DFT results

HSE06+SOC gives positive charge carriers (holes) in hexagonal HfSrSi3O9 (space group P-6c2) a Seebeck coefficient (1e+18 cm⁻³ doping, 600 K) of 764 uV/K, a Seebeck coefficient (1e+19 cm⁻³ doping, 600 K) of 566 uV/K, a Seebeck coefficient (1e+20 cm⁻³ doping, 600 K) of 368 uV/K and a Seebeck coefficient (1e+21 cm⁻³ doping, 600 K) of 172 uV/K.
r²SCAN gives Ca2MnWN4 (space group Pmn21) (at 600 K) a phonon frequency below which 50% of the heat is carried for a grain size of 100 nm of 65 cm-1 and a phonon frequency below which 90% of the heat is carried for a grain size of 100 nm of 183 cm-1.
r²SCAN predicts that Rb2Zn3S4 (space group Ibam) has a mean on-site interatomic force constant (IFC) for Rb of 26 N/m, a mean on-site interatomic force constant (IFC) for Zn of 104 N/m and a mean on-site interatomic force constant (IFC) for S of 111 N/m.
r²SCAN gives scheelite-type WCaO4 a square root of the 1D mean-square displacement of O at 0 K of 5.9 pm, a square root of the 1D mean-square displacement of O at 300 K of 9.8 pm, a square root of the 1D mean-square displacement of Ca at 0 K of 4.8 pm, a square root of the 1D mean-square displacement of Ca at 300 K of 8.4 pm, a square root of the 1D mean-square displacement of W at 0 K of 3.1 pm and a square root of the 1D mean-square displacement of W at 300 K of 7.8 pm.